Calculated properties

Formula  Symmetry  Case  Method  Remark  Lowest optical-branch frequency at the BZ center (negative for an imaginary mode) [cm-1]
hafnium disulfide (HfS₂)  -  2D form, biaxially strained in plane by -1.5%  DFT (PBEsol)  -  151.8
lonsdaleite (C)  P63/mmc  -  MACE-MPA-0 (machine-learned potential)  -  565.0
CuPt-ordered InP₀.₅As₀.₅  -  +1% [0001] uniaxial strain, lateral dimensions fixed  PET-OMAD-S (machine-learned potential)  -  48.45
AgBrClNa  #160  -  MACE-MPA-0 (machine-learned potential)  -  46.06
V-Al compound VAl  #123  -  DFT (PBE)  -  252.5
zirconium gallium silicide (Zr₂GaSi₃)  #12  -  PET-OMat-S (machine-learned potential)  -  113.1
titanium tungsten palladium silicide (Ti₂WPdSi₄)  #6  -  MACE-MPA-0 (machine-learned potential)  doubtful: it relaxed to a cell whose proportions differ from the given one's by over 8%  64.56
TaNb3S8  R3m  -  DFT-LDA  -  94.60